Crystal	System	Functional	Remark	Result
NaCl-type GaN with Fe substituting 8.33% of the cations	zero stress, one Ga44Fe4N48 special quasirandom structure (SQS)	DFT (PBEsol)	not checked against measurements; an electronic state is unsure	lattice constant a 4.220 Å
zinc blende Al0.67Sc0.33N with C on 2.08% of the anion sites and O on 2.08% of the anion sites	zero stress, one Al32Sc16CN46O special quasirandom structure (SQS)	DFT (r2SCAN)	not checked against measurements	lattice constant a 4.540 Å
AlN with 16.7% cation-site Fe doping in the layered-hexagonal (h-BN-type) phase, layers held planar	zero stress, one Al40Fe8N48 special quasirandom structure (SQS)	r2SCAN+rVV10	not checked against measurements; an electronic state is unsure	lattice constant a 3.318 Å; lattice constant c 4.158 Å
(Mg, Si) co-doped layered hexagonal AlN with 8.33% Mg and 8.33% Si on the cation sites, layers held flat	epitaxially strained to the (0001) plane of the wurtzite phase at +3% biaxial strain, single Al40Mg4Si4N48 SQS	DFT (LDA)	not checked against measurements	lattice constant a 3.187 Å; lattice constant c 4.215 Å
Be-Hf codoped zincblende GaN with 8.33% and 8.33% of the cations replaced, respectively	zero stress, one Ga40Be4Hf4N48 special quasirandom structure (SQS)	DFT (LDA)	not checked against measurements	lattice constant a 4.453 Å
rs-Al0.75Sc0.25N doped with 4.17 cation% Si and 4.17 anion% C	zero stress, one Al34Sc12Si2C2N46 special quasirandom structure (SQS)	DFT (PBEsol)	not checked against measurements	lattice constant a 4.175 Å
CaTiO3 (perovskite, 8 f.u. cell, 2 Ba in place of Ca, 2 Zr in place of Ti)	disorder modeled by one SQS, zero external stress, Cc space group, a ≤ b ≤ c in pseudocubic notation	r2SCAN+rVV10	not checked against measurements	lattice constant a 3.903 Å; lattice constant b 3.903 Å; lattice constant c 3.973 Å; volume per formula unit 60.51 Å³
ZnO with 8.33% cation-site Ca doping in the layered-hexagonal (h-BN-type) phase, layers held planar	epitaxially strained to the (0001) plane of the wurtzite phase at +1% biaxial strain, single Zn44Ca4O48 SQS	DFT (r2SCAN)	not checked against measurements	lattice constant a 3.314 Å; lattice constant c 4.815 Å
ZnO with 25% cation-site Be doping in the layered-hexagonal (h-BN-type) phase, layers held planar	epitaxially strained to the (0001) plane of the wurtzite phase at -3% biaxial strain, single Zn36Be12O48 SQS	DFT (PBEsol)	not checked against measurements	lattice constant a 2.999 Å; lattice constant c 5.748 Å